transition-state theory on ωB97M-V//r²SCAN+rVV10 predicts that the reaction HfCl4 → HfCl3* + Cl* at a full inhibitor layer of trimethoxy(phenyl)silane (bound by SiPh(OMe)3 + H* → SiC8H11O2* + CH4O; 2.5 per nm²) on amorphous HfO2 with 6.7 OH per nm² (1.19 nm² cell, gas at 10 Pa) (remark: not checked against measurements; an unconfirmed saddle; one patch of a glass that a learned potential made; the product can fall back, so it assumes a further step that takes 1 s; with estimated vibrations) has a log10 of the site-normalized net reaction rate in s⁻¹ at 150 °C, with competing channels neglected of -16.5, a log10 of the site-normalized net reaction rate in s⁻¹ at 250 °C, with competing channels neglected of -15.9 and a log10 of the site-normalized net reaction rate in s⁻¹ at 350 °C, with competing channels neglected of -15.5. transition-state theory on rev-vdW-DF2//r²SCAN+rVV10 predicts that the reaction O-[C4H12NSi]* + MoF6 → O-MoF5* + [C4H12NSi]F at a full inhibitor layer of bis(dimethylamino)dimethylsilane (bound by SiMe2(NMe2)2 + H* → SiC4H12N* + C2H7N; 1.8 per nm²), less one molecule per cell, on a-Al2O3 (7.2 OH/nm²) (at a gas pressure of 10 Pa, in a 1.11 nm² simulation cell) (remark: not checked against measurements; from a constrained structure, not a true saddle; one patch of a glass that a learned potential made; other bonds change too; the slab has a lower form; with estimated vibrations) has a log10 of the site-normalized net reaction rate in s⁻¹ at 250 °C, with competing channels neglected of -2.7, a log10 of the site-normalized net reaction rate in s⁻¹ at 400 °C, with competing channels neglected of -2.3 and a log10 of the site-normalized net reaction rate in s⁻¹ at 550 °C, with competing channels neglected of -2.0. transition-state theory on r²SCAN+rVV10 gives the reaction O-H* + MoCl5 → O-MoCl4* + HCl at a full inhibitor layer of trimethoxy(phenyl)silane (bound by SiPh(OMe)3 + H* → SiC8H11O2* + CH4O; 2.1 per nm²) on a-SiO2 (4.1 OH/nm²) (at a gas pressure of 10 Pa, in a 1.45 nm² simulation cell) (remark: not checked against measurements; an unconfirmed saddle; one patch of a glass that a learned potential made; the slab has a lower form; with estimated vibrations) a log10 of the site-normalized net reaction rate in s⁻¹ at 250 °C, with competing channels neglected of -2.2, a log10 of the site-normalized net reaction rate in s⁻¹ at 400 °C, with competing channels neglected of -2.0 and a log10 of the site-normalized net reaction rate in s⁻¹ at 550 °C, with competing channels neglected of -1.7. transition-state theory on ωB97M-V//r²SCAN+rVV10 gives the reaction N-H* + Ru(tmm)(CO)3 → N-Ru(CO)3(tmm·H)* (Ru(tmm)(CO)3 = tricarbonyl(trimethylenemethane)ruthenium) at a full inhibitor layer of acetylacetone (enol) (bound by Hacac + NH2* → C5H7O2* + NH3; 3.4 per nm²) on amorphous Si3N4 with surface densities of 4.3 NH2 and 4.3 NH per nm² (at a gas pressure of 10 Pa, in a 1.16 nm² simulation cell) (remark: not checked against measurements; from a constrained structure, not a true saddle; its edge-sharing tetrahedra may be unusually reactive; one patch of a glass that a learned potential made; the final products' energy is unknown; the slab has a lower form; with estimated vibrations) a log10 of the site-normalized net reaction rate in s⁻¹ at 150 °C, with competing channels neglected of -42.1, a log10 of the site-normalized net reaction rate in s⁻¹ at 250 °C, with competing channels neglected of -34.2 and a log10 of the site-normalized net reaction rate in s⁻¹ at 350 °C, with competing channels neglected of -28.8. transition-state theory on r²SCAN+rVV10 gives the reaction Ta(NtBu)(NMe2)3 → C10H26N4Ta* + H* (by C-H scission; Ta(NtBu)(NMe2)3 = (tert-butylimido)tris(dimethylamido)tantalum) at a full inhibitor layer of aniline (bound by aniline → C6H6N* + ½ H2; 1.9 per nm²) on clean Ru(0001) surface (at a gas pressure of 10 Pa, in a 1.57 nm² simulation cell) (remark: not checked against measurements; assumes that the H is carried off; with estimated vibrations) a log10 of the site-normalized net reaction rate in s⁻¹ at 150 °C, with competing channels neglected of -0.1, a log10 of the site-normalized net reaction rate in s⁻¹ at 250 °C, with competing channels neglected of -1.5 and a log10 of the site-normalized net reaction rate in s⁻¹ at 350 °C, with competing channels neglected of -2.4.